Task: estimate the MS2 result for lead oxide (Pb3O4) (P42/mbc).
Answer: calculated widest gap in the density of states around EF 1.250 eV and calculated occupied-unoccupied gap 1.250 eV
In the lab, it shows a band gap of 2.1 eV (n-type).

Q: What does HSE06 hybrid DFT give for Br_S (site 3 of 6) in Zn2Hg2S3Te (Pm) (substituted fraction x = 1/12)?
A: The calculated widest gap in the density of states around EF is 0.258 eV and the calculated occupied-unoccupied gap is 0.000 eV.

Q: What does HSE06 hybrid DFT give for Hg substituting for Ag (site 2 of 2) in NaScAg2Cl6 (R3) (1 in 8)?
A: The calculated widest gap in the density of states around EF is 1.743 eV, the calculated occupied-unoccupied gap is 1.207 eV, the net spin magnetic moment per cell is 1 μ_B and the maximum local spin moment is 0.446 μ_B.

Q: What does HSE12s give for Ag_Zn in wurtzite ZnS (P63mc) (substituted fraction x = 1/18)?
A: The calculated widest gap in the density of states around EF is 2.984 eV, the calculated occupied-unoccupied gap is 0.000 eV and the maximum local spin moment is 0.152 μ_B.
Measurements on undoped ZnS (2H, P63mc) find a band gap of 3.91 eV (2 K, gap at Gamma).